Calculations on C12H11CuIN3O in P-1 with r2SCAN+rVV10 yield a second-order elastic constant C45 of 1.6 GPa, a second-order elastic constant C46 of 1.5 GPa and a second-order elastic constant C56 of 0.2 GPa.